Task: estimate the r²SCAN+D3(BJ) result for substitutional vanadium on the Nb site (site 1 of 2) in monoclinic WNbS4 (Cm, monoclinic) (substituted fraction x = 1/6) (remark: doubtful: the cells may be in different spin or electronic states, so their differences needn't come from the stated change).
Answer: substitution energy 0.23 eV

Task: estimate the HSE06 result for monoclinic AlGa2InO6(110) surface (C2/c, monoclinic) (thickness t = 13.0 Å).
Answer: mean distance to the nearest neighbour 1.856 Å, distance between the film's outermost nuclei 12.79 Å and shortest distance between two atoms 1.805 Å

Q: What does PBEsol give for S substituting for O (3-fold site) in Ni5O8 (R-3m) (1 in 16) (remark: doubtful)?
A: The lattice constant a is 5.694 Å, the lattice constant c is 14.04 Å, the mean distance from the doped site to its 3 nearest neighbours is 2.178 Å and the change in volume per atom is 1.796 %.

Task: estimate the PBEsol+DMFT result for CrI3 (P-31m).
Answer: largest lasting moment of a d shell in the paramagnet 3.327 μB and largest instantaneous moment of a d shell 3.512 μB

Task: estimate the r²SCAN+SOC result for AgPd5InSb (I4mm).
Answer: density of states within about 0.4 eV of the Fermi level 0.407 states/eV per atom

Task: estimate the rev-vdW-DF2 result for substitutional Al on the Fe site in hexagonal FeMnSi (P-62m, hexagonal) (16.7% Al doping).
Answer: density of states within about 0.4 eV of the Fermi level 0.629 states/eV per atom, spin polarisation near the Fermi level -17.96 %, net spin moment of the cell 24.18 μB and largest spin moment on one atom 2.789 μB

Task: estimate the PBEsol result for a (100) slab of SnInRh2 (t_film ≈ 9 Å, surface ∥ parent {110}_cubic).
Answer: work function 4.66 eV

Q: What does HISS+SOC give for trigonal ZnPbTe2 (P3m1, trigonal)?
A: The calculated band gap is 0.57 eV.